Simulation summary

Task: estimate the r2SCAN result for an In atom (bonded to 6 O at 2.05 to 2.42 Å) in amorphous InGaZnO4 generated with a cooling rate of 3 K/ps (defect-free, melt-quenched sample 3) (remark: such values missed their lab check, which had only other elements; a learned potential made the glass).
Answer: QCC C_Q for In-115 276 MHz and quadrupolar asymmetry 0.85

Task: estimate the r2SCAN result for an In atom (bonded to 5 O; 3.98 Å from the defect) at an O vacancy (charge 0; the missing O was bonded to 3 In; nearest metals In at 1.9 Å, In at 2.5 Å, In at 2.5 Å, In at 3.1 Å and In at 3.3 Å) in amorphous In-Zn oxide (In:Zn = 5:1) (remark: such values missed their lab check, which had only other elements; a learned potential made the glass; it may ionize in a larger cell).
Answer: QCC C_Q for In-115 119 MHz and quadrupolar asymmetry 0.70